First-principles data

Crystal  System  Theory  Remark  Core-level Si 2p3/2 binding-energy shift (relative to Si bonded to N and 3 C in gaseous SiMe3(NHSiMe3)) [eV]  Initial-state part of the Si 2p3/2 shift (relative to Si bonded to N and 3 C in gaseous SiMe3(NHSiMe3)) [eV]  Final-state (screening) part of the Si 2p3/2 shift (relative to Si bonded to N and 3 C in gaseous SiMe3(NHSiMe3)) [eV]
bare, unpassivated (001) surface of the monoclinic polymorph of HfO2  Si atom (bonded to N and 3 C; Si-N 1.75 Å, Si-C 1.86 to 1.88 Å) of intact adsorbed SiMe3(NHSiMe3), coverage 0.95 per nm²  r2SCAN ΔSCF on r2SCAN+rVV10 geometries  not checked against measurements; the surface is metastable, as it has a lower form; at best metastable, as a reacted form is lower; a bond of the surface opens  -0.07  0.85  -0.92